Simulation summary

Q: What does r2SCAN+rVV10 give for Rb₂CuTaSe₄ in No. 70?
A: The formation energy is -1.11 eV per atom.